DFT results

Q: What does r2SCAN with semicore states give for an O atom (bonded to 2 Ga and 2 Zn at 1.86 to 2.24 Å) in a-InGaZnO$_{4}$ (low density, 5.53 g/cc) (defect-free, quenched sample 6) (remark: such values missed their lab check; a learned potential made the glass)?
A: The ¹⁷O quadrupole coupling constant (C_Q) is -2.11 MHz.

Q: What does transition-state theory on HSE06-D3(BJ)//r2SCAN+rVV10 give for the reaction C6H15OSi* + H* → C6H16OSi at a full inhibitor layer of butyl(dimethylamino)dimethylsilane (bound by SiMe2(nBu)(NMe2) + H* → SiC6H15* + C2H7N; 2.1 per nm²) on amorphous SiO$_{2}$ with 4.1 OH/nm² (1.45 nm² cell) (remark: r2SCAN+rVV10 missed its lab check on layers' densities and losses; a higher saddle may lie on the way; an unconfirmed saddle; one patch of a glass that a learned potential made; the saddle covers only part of the step; the slab has a lower form; with estimated vibrations)?
A: The log10 of the net rate per site in s⁻¹ at 150 °C, ignoring competing reactions is -14.7, the log10 of the net rate per site in s⁻¹ at 250 °C, ignoring competing reactions is -8.1, the log10 of the net rate per site in s⁻¹ at 350 °C, ignoring competing reactions is -3.7 and the log10 of the net rate per site in s⁻¹ at 450 °C, ignoring competing reactions is -0.9.

Task: estimate the r2SCAN+rVV10 result for Ru(EtCp)2 adsorbed on amorphous Si2N2O with 1.7 NH2, 3.4 OH and 3.4 NH per nm² (coverage 0.85 per nm², intact) (remark: one small patch, and a learned potential made the glass; the surface is metastable, as it has a lower form).
Answer: Bader charge on the adsorbate (net, positive for electron loss) 0.05 e and VL shift upon adsorption -0.55 eV

Task: estimate the r2SCAN+rVV10 result for the reaction O-H* + MoCl5 → O-MoCl4* + HCl at a full inhibitor layer of CF3COOH (bound by CF3COOH + OH* → C2O2F3* + H2O; 3.6 per nm²) on amorphous Al$_{2}$O$_{3}$ with 7.2 OH/nm² (1.11 nm² cell) (remark: not checked against measurements; one patch of a glass that a learned potential made; the slab has a lower form).
Answer: ΔE‡ relative to the separated reactants 1.20 eV, activation energy E$_{a}$ referenced to the adsorbed state 2.06 eV, increase in TS energy caused by the inhibitor, relative to the uninhibited surface, each at its best site 2.51 eV, ΔE, separated reactants → adsorbed products 0.19 eV and ΔE$_{r}$ for non-interacting reactants going to non-interacting products 0.35 eV

Q: What does PBEsol ΔSCF on r2SCAN+rVV10 geometries give for an S atom (in O2S; bonded to 2 O, and to Si of the surface) of reacted SO2 (inserted into a surface Si-Si bond) on (2×1)-reconstructed Si(100) surface with each dimer atom capped by one Cl (coverage 0.85 per nm²) (remark: not checked against measurements; other products may be lower; less sure, as electrons probably drifted into a level that the hole pulls down)?
A: The S 2p3/2 core-level shift with respect to S bound to 2 O atoms in gaseous SO$_{2}$ is -3.81 eV.

Task: estimate the r2SCAN+rVV10 result for CF$_{2}$ on Ru(0001) precovered with 0.25 ML O in hcp sites, (2×2) cell (coverage 0.99 per nm², intact) (remark: a lower site may have been missed; at best metastable, as a reacted form is lower in r2SCAN+rVV10).
Answer: surface deformation energy 0.16 eV, distortion energy of the adsorbate, E$_{dist}$,ads 0.23 eV, interaction energy of the deformed adsorbate and surface -3.22 eV, nonlocal dispersion component of E$_{ads}$ -0.27 eV, ΔE$_{ZPE}$ on adsorption 0.07 eV and top harmonic vibrational wavenumber of the adsorbate 1114 cm^-1

Task: estimate the HSE06 on r2SCAN geometries result for a Zn atom (bonded to 4 O at 1.90 to 2.01 Å) (the lower in coupling of 2 such) in amorphous Ga-Zn oxide (Ga:Zn = 1:5) (defect-free, quenched sample 2) (remark: such values missed their lab check; a learned potential made the glass).
Answer: ⁶⁷Zn NQCC (C_Q) -17.9 MHz

Q: What does r²SCAN give for Ni at the Σ19 (116)[1-10] symmetric tilt grain boundary in bcc Mo (one solute atom per 0.61 nm²) (remark: only its sign was checked against measurements)?
A: The Rice-Wang change in work of separation per solute atom, solute left in its as-cleaved position (negative if embrittling) is 0.08 eV and the change in work of separation per area, solute retained at the site exposed by cleavage is 0.02 J m-2.

Q: What does transition-state theory on rev-vdW-DF2//r2SCAN+rVV10 give for the reaction [C2H3O2]* + Mo(C6H6)2 → [C2H3O2]Mo(C6H6)* + C6H6 at a full inhibitor layer of acetic acid (bound by AcOH → C2H3O2* + ½ H2; 5.6 per nm²), less one molecule per cell, on TiN(100) (clean surface) (1.78 nm² cell, gas at 10 Pa) (remark: not checked against measurements; from a constrained structure, not a true saddle; its electronic state is in doubt; with estimated vibrations)?
A: The log10 of the backward rate constant (s⁻¹) at 250 °C is -23.1.

Q: What does PBE0-D3(BJ)//ωB97X-D3(BJ) give for gaseous Al2Cl6 (name: aluminium trichloride dimer) (remark: not checked against measurements)?
A: The adiabatic electron affinity (AEA) for forming the rearranged anion is 1.77 eV and the VDE of the rearranged anion is 4.89 eV.

Q: What does r²SCAN give for Cr on the Hf site in m-hafnium oxide (net spin 3 μB at charge -1 and 4 μB at charge -2) (remark: such values missed their lab check)?
A: The relaxation energy in charge state -1, from the equilibrium geometry of charge state -2 is 2.06 eV.

Q: What does RPBE//rev-vdW-DF2 give for adsorbed atomic B on Al-terminated Al$_{3}$Ti(110) (remark: the same calculation in rev-vdW-DF2 missed its lab check; the surface itself rearranges)?
A: The reaction energy of formation from gaseous BH$_{3}$ and gaseous H$_{2}$ is 0.53 eV.

Task: estimate the HSE06 result for polar orthorhombic Hf$_{0.5}$Zr$_{0.5}$O$_{2}$ (space group 29) with cation-site Ni at 9.38% and compensating O vacancies on 4.69% of the O sublattice (stress-free, one quasi-random Zr15Hf14Ni3O61 cell) (remark: not checked against measurements).
Answer: mean electronic dielectric constant 4.47

Q: What does rev-vdW-DF2 give for the band of the rock of CH3 bonded to Si (the highest in wavenumber of 4 such; 2 modes per cell) at the reacting site after the step N-H* + SiMe3(NMe2) → N-SiMe2(NMe2)* + CH4 on β-Si3N4(0001) with 6.0 NH2 and 6.0 NH per nm² (1.5 nm² cell) (remark: such values missed their lab check in r2SCAN+rVV10; the product may have lower forms)?
A: The intensity-weighted ⟨ν̃_harm⟩ is 829 cm^-1.

Q: What does r2SCAN+rVV10 give for a 4-atom Bi cluster on Cu(111) (lowest flat-lying form)?
A: The closest Bi···Bi contact within the cluster is 3.11 Å, the d$_{min}$(Cu_surf) is 2.63 Å, the net Bader charge of the cluster is 0.41 e, the total Hirshfeld spin moment of the cluster is 0.0 μB and the binding energy of the cluster to the surface, relative to the free cluster in the same frozen geometry (positive if bound) is 7.44 eV.